DFT results

At the PET-MAD-S 1.6 (machine-learned potential) level, YTh₃ (#221) shows a bulk modulus of 40 GPa.